Computed values

(10-2) ordered Mg0.5Cd0.5As2 surface (Pc, No. 7); r2SCAN; surface energy per unit area 0.5 J/m²
(010) In4Pd5Ti surface (Cmmm, No. 65); r2SCAN; work function 4.5 eV
K2AlH5 (P4/mmm), (111) surface; r2SCAN; ionization potential 4.4 eV
ordered Cs1.5Na0.5PtTe3 (C2/m, No. 12); r²SCAN+rVV10; V/N 34 Å3/atom
ordered CuAlTe0.25S1.75 (Pm, No. 6); SCAN; V/N 19 Å3/atom
(100) half-Heusler AuScSn surface (F-43m, No. 216), slab: large; RPBE; H adsorption energy (RPBE) -0.13 eV; ΔE_CO* (RPBE) -0.75 eV; difference in adsorption energy (H minus CO) calculated with the RPBE functional 0.62 eV
N18Ta2W9 (P-62m, No. 189); r2SCAN; E_form -0.7 eV atom⁻¹
Sc2WC2 (C2/c), (010) surface; r2SCAN; surface energy per unit area 2.0 J/m²
K2Cu2SnO4 (C2/c); r2SCAN; E_form -1.3 eV atom⁻¹
As7Cu23PoS32Zn (Cm, No. 8); r2SCAN; Debye sound velocity 2.92 km/s; longitudinal sound velocity along the fastest direction 5.75 km/s; minimum sound velocity over all directions 2.39 km/s; longitudinal acoustic impedance of the polycrystalline aggregate 23.6 MRayl; Cahill–Watson–Pohl κL,min at T = 300 K 0.75 W/m-K
Cu2In5NiSn (P4/mbm, No. 127); r2SCAN; V/N 19 Å3/atom
Ba3Ca2N6Si2 (C2/c, No. 15); HSE06; calculated minimum direct band gap 2.77 eV; calculated band gap with SOC 2.63 eV